DFT results

rev-vdW-DF2 run on the reaction H2O* → OH* + H* on Mo(110) precovered with 2.9 (CH3)3CN per nm², 1.75 nm² cell finished: oxygen-hydrogen distance in the activated complex (bond being broken) = 1.17 angstrom, magnitude of the imaginary frequency at the transition state in the rigid-slab approximation = 1013 1/cm, q_ads(TS), net Bader charge = -0.34 e, ZPVE correction to the forward barrier height = -0.17 eV
rev-vdW-DF2 run on the reaction CH3CH2OH* → CH3CH2O* + H* on Ru(0001) precovered with 9.8 O per nm², 1.02 nm² cell finished: oxygen-hydrogen distance in the activated complex (bond being broken) = 1.50 angstrom, magnitude of the imaginary frequency at the transition state in the rigid-slab approximation = 1058 1/cm, q_ads(TS), net Bader charge = -0.23 e, ZPVE correction to the forward barrier height = -0.23 eV